First-principles data

Task: estimate the LC-ωPBE-D3(BJ)/SMD//B3LYP-D4 result for the aqueous cleavage of the Si-O bond of Si(OH)2-O in the ring Si(OH)2O(SiH2O)2 (a cluster model of strained SiO2) by water (helped by H3PO4) (3 further explicit waters, etchant at 1 mol/L, associative path) (remark: this method missed its lab check).
Answer: ΔG(separated reactants → reactant complex) at 25 °C 23.3 kJ mol⁻¹, ΔG‡(TS1) vs. separated reactants (Si–O formation, 25 °C) 69.5 kJ mol⁻¹, relative free energy ΔG of the adduct IM1 at 25 °C (separated reactants taken as zero) 62.9 kJ mol⁻¹, relative Gibbs energy of the adduct INT2 (25 °C, separated reactants as zero) 65.0 kJ mol⁻¹, Gibbs free energy of TS3 (Si-O bond cleavage and H transfer) relative to the separated reactants at 25 °C 77.9 kJ mol⁻¹ and relative free energy of the product complex (PC) at 25 °C, with the sum of the isolated reactants set to zero 14.1 kJ mol⁻¹

Q: What does ωB97X-D3(BJ) give for the gas-phase reaction Si(CH3)3(NHSi(CH3)3) + cyclo[OSiH2OSiH2OSiH2] → Si(CH3)3(NHSiH2OSiH2OSiH2OSi(CH3)3) (second reactant: a molecular model of a siloxane ring of three Si; surface modeled: silica)?
A: The Hirshfeld charge on the less positive Si at the reaction site in the product is 0.44 e and the Hirshfeld charge on the more positive Si at the reaction site in the product is 0.46 e.